First-principles data

crystal & space group & method & result \\
\hline
C24H36CoN2O8 & P1, no. 1 & r2SCAN+rVV10 & m*_DOS (electrons) 13 m₀; CB effective density of states at 300 K 1.2e+21 cm⁻³; energy distance to the next-lowest conduction band with the same spin orientation 1.18 eV; exchange splitting between the conduction band minima of the two spin channels 1.38 eV; valence band DOS mass 12 m₀; effective valence band density of states (300 K) 1e+21 cm⁻³ \\
Cs4Pb3Cl10 & I4/mmm, no. 139 & r2SCAN+rVV10 & m*_DOS (electrons) 0.90 m₀; CB effective density of states at 300 K 2.1e+19 cm⁻³; energy of the next conduction band above the lowest one 0.00 eV; hole effective mass mh* 0.36 m₀; valence band DOS mass 0.63 m₀; effective valence band density of states (300 K) 1.3e+19 cm⁻³ \\
Cs3UF6 & C2/m, no. 12 & r2SCAN+U & m*_DOS (electrons) 0.32 m₀; CB effective density of states at 300 K 4.6e+18 cm⁻³; energy distance to the next-lowest conduction band with the same spin orientation 1.59 eV; exchange splitting between the conduction band minima of the two spin channels 0.08 eV; valence band DOS mass 40 m₀; effective valence band density of states (300 K) 6.3e+21 cm⁻³ \\
orthorhombic MgSnN2 & - & r2SCAN meta-GGA & m*_DOS (electrons) 0.19 m₀; CB effective density of states at 300 K 2e+18 cm⁻³; energy of the next conduction band above the lowest one 2.45 eV; hole effective mass mh* 1.1 m₀; valence band DOS mass 1.6 m₀; effective valence band density of states (300 K) 5.3e+19 cm⁻³ \\
Sr2MgPuO6 & P21/c & r2SCAN meta-GGA & m*_DOS (electrons) 19 m₀; CB effective density of states at 300 K 2e+21 cm⁻³; energy of the next conduction band above the lowest one 0.00 eV; valence band DOS mass 28 m₀; effective valence band density of states (300 K) 3.7e+21 cm⁻³; energy separation ΔE to the next valence band 0.00 eV \\
BaCe2NpN5 & Immm, no. 71 & r2SCAN meta-GGA & m*_DOS (electrons) 22 m₀; CB effective density of states at 300 K 2.6e+21 cm⁻³; energy distance to the next-lowest conduction band with the same spin orientation 0.00 eV; valence band DOS mass 24 m₀; effective valence band density of states (300 K) 3e+21 cm⁻³; E(VB) − E(VB−1) in the spin channel of the valence-band maximum 0.95 eV \\
C4H12BrN & P4/nmm & r2SCAN+rVV10 & m*_DOS (electrons) 0.94 m₀; CB effective density of states at 300 K 2.3e+19 cm⁻³; energy of the next conduction band above the lowest one 0.75 eV; hole effective mass mh* 8.5 m₀; valence band DOS mass 18 m₀; effective valence band density of states (300 K) 1.9e+21 cm⁻³ \\
C8H8Ag2CoN6O11 & P-1, no. 2 & r2SCAN+rVV10 & m*_DOS (electrons) 15 m₀; CB effective density of states at 300 K 1.5e+21 cm⁻³; energy distance to the next-lowest conduction band with the same spin orientation 0.23 eV; valence band DOS mass 25 m₀; effective valence band density of states (300 K) 3.1e+21 cm⁻³; E(VB) − E(VB−1) in the spin channel of the valence-band maximum 0.02 eV \\